Computed values

| compound | functional | lowest optical phonon at the zone centre (negative if imaginary) [cm⁻¹] |
|---|---|---|
| 2H-niobium(IV) sulfide | HSE06+D3(BJ) | 44.89 |